First-principles data

Task: estimate the r2SCAN + Landauer transport result for Mg on the Sc site at the Σ5 (210)[001] symmetric tilt grain boundary of L1_2 Al3Sc (2.68 solutes per nm² of boundary) (remark: this method missed its lab check on pure metals' clean boundaries; may not be converged).
Answer: solute contribution to the specific grain boundary resistance 0.67 fΩ m², specific resistance 2.21 fΩ m², average probability of electron reflection 56.0 % and areal Landauer conductance 0.2536 ×10¹⁵ S/m²

Task: estimate the r2SCAN + Landauer transport result for the Cu-decorated Σ3(111)/[1-10] coherent twin GB in fcc-Ir (Ir-site substitution, solute areal density 3.12 nm⁻²) (remark: this method missed its lab check on pure metals' clean boundaries; may not be converged).
Answer: solute contribution to the specific grain boundary resistance 0.215 fΩ m², specific resistance 0.313 fΩ m², average probability of electron reflection 37.2 % and areal Landauer conductance 1.188 ×10¹⁵ S/m²

Task: estimate the r2SCAN + Landauer transport result for bcc Mo asymmetric Σ75 (3 -4 0)/(2 -11 10) GB, 52.2° misorientation, with interstitial O (rank 3 among 142 sites, lowest MLIP energy first, solute density 0.67 nm⁻²) (remark: this method missed its lab check on pure metals' clean boundaries).
Answer: solute contribution to the specific grain boundary resistance 0.023 fΩ m², specific resistance 0.967 fΩ m², average electron reflection coefficient, incident from the (3 -4 0) grain 53.6 %, average electron reflection coefficient, incident from the (2 -11 10) grain 52.9 % and areal Landauer conductance 0.5505 ×10¹⁵ S/m²

Q: What does LAK + Landauer transport give for N at the symmetric (10-11)[1-210] tilt GB in Ru (hcp) (interstitial solute, areal density 1.52 nm⁻²) (remark: the same calculation in r2SCAN missed its lab check on pure metals' clean boundaries; may not be converged)?
A: The solute contribution to the specific grain boundary resistance is 0.135 fΩ m², the specific resistance is 0.422 fΩ m², the average probability of electron reflection is 40.7 % and the areal Landauer conductance is 0.9654 ×10¹⁵ S/m².